compound, system, method, remark, distance from Mg to its nearest bonded O neighbour [angstrom], max. Mg-O bond distance [angstrom], distance from surface Mg to the bonded F atom of the adsorbate [angstrom]
MgO(100) (clean surface), "surface Mg atom (bonded to 3 O, and to F of the adsorbate; 0.6 Å above the adsorbate-free surface's top heavy atom) beside reacted F2 (split into 2 × F (on Mg)), coverage 0.71 × 10¹⁴ cm⁻²", r2SCAN+rVV10, other products may be lower, 2.00, 2.13, 2.01